Calculated properties

| Crystal | Case | Method | Remark | Energy of reaction to the separated products [eV] | Surface reaction energy excluding product desorption [eV] | Energy needed to release the adsorbed product into the gas phase [eV] |
|---|---|---|---|---|---|---|
| otherwise H-passivated Ge(110) surface | reaction I* + H* → HI(g) (recombinative desorption) at two bonded surface atoms (Ge-I and Ge-H), surface supercell of 1.36 nm² | rev-vdW-DF2//r²SCAN+rVV10 | not checked against measurements | 1.96 | 1.63 | 0.33 |